Crystal, Space group, Functional, Atomic volume [Å³ per atom]
KLi2AcBi2, P-3m1, r²SCAN+rVV10, 31
CaLa2Cu6, P6/mmm, r²SCAN, 20